| crystal | space group | system | theory | remark | result |
|---|---|---|---|---|---|
| O3-type sodium chromium disulfide | - | Co substitutional on Cr ($\mathrm{Co_{Cr}}$), sublattice concentration 1/7 | PBEsol | - | cell spin magnetic moment 18 μ_B; maximum spin magnetic moment on a single atom 2.668 μ_B |
| zinc gallate spinel | - | neutral antisite Zn on the Ga sublattice ($\mathrm{Zn_{Ga}}$), 28 atoms/cell | PBEsol | - | cell spin magnetic moment 0.994 μ_B; maximum spin magnetic moment on a single atom 0.128 μ_B |
| Ge3Si3N8 | Pm | In substituting for Si (site 2 of 3), 1 in 6 | PBEsol | doubtful | cell spin magnetic moment 0.399 μ_B; maximum spin magnetic moment on a single atom 0.147 μ_B |
| Mg$_{2}$GeSiO$_{6}$ | R3, #146 | neutral Ge vacancy ($\mathrm{V_{Ge}}$), 40 atoms/cell | LDA | - | cell spin magnetic moment 4 μ_B; maximum spin magnetic moment on a single atom 0.594 μ_B |
| BaPbTi2O6 | I4mm | N substituting for O (next to 1 Ti), 1 in 18 | PBE | doubtful | cell spin magnetic moment 1.002 μ_B; maximum spin magnetic moment on a single atom 0.370 μ_B |
| MnS | R-3m | O substituting for S, 1 in 14 | PBEsol | - | cell spin magnetic moment 0.000 μ_B; maximum spin magnetic moment on a single atom 4.049 μ_B |
| Al$_{2}$In$_{2}$SbAs$_{3}$ | R3m, #160 | Hg substitutional on Al ($\mathrm{Hg_{Al}}$) (next to 1 As and 3 Sb), sublattice concentration 1/8 | PBE+D3 | doubtful | cell spin magnetic moment 0.000 μ_B; maximum spin magnetic moment on a single atom 0.000 μ_B |
| Pb$_{2}$F$_{2}$ClBr | P4mm, #99 | S substitutional on Cl ($\mathrm{S_{Cl}}$), sublattice concentration 1/4 | r²SCAN | - | cell spin magnetic moment 1 μ_B; maximum spin magnetic moment on a single atom 0.732 μ_B |
| niobium oxyphosphate | P4/nmm, #129 | Si substitutional on P ($\mathrm{Si_{P}}$), sublattice concentration 1/4 | PBEsol | doubtful: the moment doesn't fit the electron count, so bands are partly filled on this k-mesh | cell spin magnetic moment 0.680 μ_B; maximum spin magnetic moment on a single atom 0.044 μ_B |
| aluminum antimonide | P3m1, #156 | neutral Al vacancy ($\mathrm{V_{Al}}$), 36-atom simulation cell, +1% equibiaxial strain parallel to (0001) | SCAN | doubtful: the moment doesn't fit the electron count, so bands are partly filled on this k-mesh | cell spin magnetic moment 1.224 μ_B; maximum spin magnetic moment on a single atom 0.107 μ_B |
| CdMg$_{4}$S$_{5}$ | Cm, #8 | neutral Li in an interstitial position ($\mathrm{Li_{i}}$), 30 atoms/cell | LAK | doubtful: the moment doesn't fit the electron count, so bands are partly filled on this k-mesh | cell spin magnetic moment 0.556 μ_B; maximum spin magnetic moment on a single atom 0.037 μ_B |
| In$_{2}$GeSiO$_{7}$ | Cm, #8 | P substitutional on O ($\mathrm{P_{O}}$) (site 1 of 5), sublattice concentration 1/21 | WC | - | cell spin magnetic moment 1 μ_B; maximum spin magnetic moment on a single atom 0.556 μ_B |
| W2SSeTe2 | P3m1 | neutral missing W atom (next to 3 S and 3 Se), 24-atom cell | rev-vdW-DF2 | doubtful: the moment doesn't fit the electron count, so bands are partly filled on this k-mesh | cell spin magnetic moment 0.526 μ_B; maximum spin magnetic moment on a single atom 0.051 μ_B |
| SnMg$_{2}$SiN$_{4}$ | I$\bar{4}$, #82 | Sb substitutional on Mg ($\mathrm{Sb_{Mg}}$) (site 1 of 2), sublattice concentration 1/8 | AM05 | doubtful | cell spin magnetic moment 0.001 μ_B; maximum spin magnetic moment on a single atom 0.001 μ_B |
| SnLi$_{2}$N$_{2}$ | P$\bar{3}$m1, #164 | neutral Sn vacancy ($\mathrm{V_{Sn}}$), 45 atoms/cell | AM05 | - | cell spin magnetic moment 4 μ_B; maximum spin magnetic moment on a single atom 0.342 μ_B |
| beta-Ga2Se3 | Cc | neutral Ga vacancy (site 1 of 2), 30-atom cell | PBEsol | doubtful: the moment doesn't fit the electron count, so bands are partly filled on this k-mesh | cell spin magnetic moment 0.790 μ_B; maximum spin magnetic moment on a single atom 0.090 μ_B |
| aluminum nitride | Fm$\bar{3}$m, #225 | C substitutional on N ($\mathrm{C_{N}}$), sublattice concentration 1/16 | PW91 | doubtful | cell spin magnetic moment 0.343 μ_B; maximum spin magnetic moment on a single atom 0.113 μ_B |
| GeSiO$_{4}$ | Cmmm, #65 | N substitutional on O ($\mathrm{N_{O}}$) (next to 2 Ge and 1 Si), 6.25% N-doped, -1% (001) epitaxial strain ({001} in tetragonal indexing) | PBEsol | - | cell spin magnetic moment 0.999 μ_B |
| Ga$_{2}$AlAs$_{3}$ | Cm, #8 | neutral Ga vacancy ($\mathrm{V_{Ga}}$), 36 atoms/cell | r²SCAN | - | cell spin magnetic moment 1.074 μ_B; maximum spin magnetic moment on a single atom 0.205 μ_B |
| Ba2FeNbO6 | P4/mmm | N substituting for O (next to 2 Nb), 8.33% N | HSE06 | - | cell spin magnetic moment 9 μ_B; maximum spin magnetic moment on a single atom 4.012 μ_B |
| GaBP$_{2}$ | R3m, #160 | neutral Ga vacancy ($\mathrm{V_{Ga}}$), +1% equibiaxial strain in (0001) ∥ cubic {111}, supercell size: 28 atoms | LDA | doubtful | cell spin magnetic moment 0.000 μ_B; maximum spin magnetic moment on a single atom 0.000 μ_B |
| GaAlAs$_{2}$ | Cm, #8 | neutral antisite Ga on the As sublattice ($\mathrm{Ga_{As}}$) (site 2 of 4), 32 atoms/cell | LDA | doubtful | cell spin magnetic moment 0.079 μ_B |
| ZrHf$_{2}$Se$_{6}$ | R$\bar{3}$, #148 | neutral Hf vacancy ($\mathrm{V_{Hf}}$), 36 atoms/cell | PBE | doubtful: the moment doesn't fit the electron count, so bands are partly filled on this k-mesh | cell spin magnetic moment 0.808 μ_B; maximum spin magnetic moment on a single atom 0.124 μ_B |
| BiSbSe$_{2}$Te | - | neutral Te vacancy ($\mathrm{V_{Te}}$) (next to 4 Bi and 2 Sb) in a sheet, 20 atoms/cell | PBE | doubtful | cell spin magnetic moment 0.219 μ_B; maximum spin magnetic moment on a single atom 0.040 μ_B |